Simulation summary

amorphous SiO2 surface bearing 4.1 OH groups per nm², reaction [C6H4N3]* + Hf(NMe2)4 → NMe2* + [C6H4N3]Hf(NMe2)3 (Hf(NMe2)4 = tetrakis(dimethylamido)hafnium) at a full inhibitor layer of benzotriazole (bound by benzotriazole + OH* → C6H4N3* + H2O; 2.1 per nm²), less one molecule per cell,, 1.45 nm² slab cell, gas phase at 10 Pa by transition-state theory on HSE06-D3(BJ)//r2SCAN+rVV10 (remark: not checked against measurements; an unconfirmed saddle; one patch of a glass that a learned potential made; the reference layer relaxed to a lower form; the slab has a lower form; with estimated vibrations) -> Arrhenius activation energy at 250 °C, relative to the adsorbed state 0.26 eV, log10 k_fwd (k_fwd in s⁻¹, adsorbed reactant) at 250 °C 10.5, base-10 logarithm of the reverse rate coefficient in s⁻¹ at 250 °C 1.0, log10 of the reactive sticking coefficient at 250 °C -2.7